r²SCAN gives a Ga atom (bonded to 4 O; 3.37 Å from the defect) at an O vacancy with one H 3.9 Å away (charge -1; as H on metal; the missing O was bonded to 1 In, 2 Ga and 1 Zn; the metals nearest to the vacant site are Zn at 1.5 Å, Ga at 1.8 Å, Ga at 2.1 Å, Zn at 2.6 Å and In at 3.6 Å) in amorphous InGaZnO_x (In/Ga/Zn molar ratio 2/3/1) (remark: such values missed their lab check; a learned potential made the glass; metals trap two of the electrons, and in HSE06 such forms are almost never as stable as charge +1) a ⁷¹Ga quadrupolar coupling constant C_Q of -14.4 MHz and an EFG asymmetry parameter η of 0.82. LAK on r²SCAN geometries predicts that a Ga atom (bonded to 4 O; 2.56 Å from the defect) at interstitial H (charge +1; as a hydroxyl; nearest metals Ga at 2.3 Å, Ga at 2.5 Å, In at 2.5 Å, Ga at 2.6 Å and Ga at 3.0 Å) in amorphous In-Ga oxide (In:Ga = 1:5) (remark: such values missed their lab check; a learned potential made the glass) has a ⁷¹Ga quadrupolar coupling constant C_Q of -18.4 MHz.